At the rev-vdW-DF2 level, tetragonal Ti₂TaMn (110) in P4/mmm (8.4-Å-thick slab) shows a work function of 4.63 eV.
At the DFT (LDA) level, cubic ScPtCuSn in F4̄3m shows a density of states within about 0.4 eV of the Fermi level of 0.365 states/eV per atom.
According to mBEEF, rhombohedral ordered ZnTa₁.₅Nb₀.₅N₄ in R3̄m has a mean electron mass of 0.20 electron masses.
According to DFT-HSE06, MgZnS2 in Pmc21 has a volume of 21.3 Å³ per atom.
At the BEEF-vdW level, rhombohedral CoCuSn₆ (101̄0) in R3̄ (8.8-Å-thick slab) shows a density of states within about 0.2 eV of the Fermi level of 0.519 states/eV per atom.
At the DFT-PBEsol level, Zr_Ag in L1₂-ordered Pt₃Ag (site fraction 1/8) shows a substitution energy of -4.48 eV.
According to DFT-HSE06, trigonal NiCu₅ (112̄0) in P3̄m1 (5.0-Å-thick slab) has a computed band gap of 0.00 eV.
At the MS1 level, trigonal ordered Ba₀.₅Sr₀.₅AgZn in P3̄m1 (remark: doubtful: it includes the strain energy of another functional's geometry) shows an energy of formation of -0.27 eV per atom.
According to DFT-HSE06, rhombohedral ordered In₀.₆Al₀.₄Sb (112̄0) in R3m (6.8-Å-thick slab) has a computed smallest direct gap of 0.945 eV.
At the DFT-PBEsol level, orthorhombic Ir₅Rh₄ in Immm (remark: without LO-TO splitting) shows a top optical phonon of 230 cm⁻¹.
According to HSE12s, Ge_Si in tetragonal Mg₃Si₂ in P4/mbm (site fraction 1/16) has a density of states within about 0.4 eV of the Fermi level of 0.250 states/eV per atom.
According to DFT-r2SCAN, the (100) surface of VWMoGe6 in Fmm2 (9.3 Å film) has a computed band gap of 0.00 eV.
According to N12, V substituting for Si (site 1 of 2) in B3Si in Imma (1 in 8) (remark: doubtful: it includes the strain energy of another functional's geometry) has a substitution energy of 2.94 eV.
At the DFT-HSE06 level, a (101̄1)-oriented surface of hexagonal LaYO₃ (lanthanum yttrium oxide) in P6/mmm (12.1-Å-thick slab) shows a computed band gap of 3.54 eV.
According to OFR2, Ru_Co (next to 6 Co, 3 Fe and 3 Ni) in trigonal FeCoNi₃ in P3m1 (Ru doping level: 25%) has a density of states within about 0.4 eV of the Fermi level of 1.124 states/eV per atom, a spin polarisation near the Fermi level of -53.53 %, a net spin moment of the cell of 22 μB and a largest spin moment on one atom of 2.538 μB.
According to DFT-r2SCAN, Y substituting for Lu in La2LuScO6 in P-6m2 (1 in 4) has a lattice constant a of 3.793 Å, a lattice constant c of 12.59 Å, a mean distance from the doped site to its 5 nearest neighbours of 2.215 Å and a change in volume per atom of 0.473 %.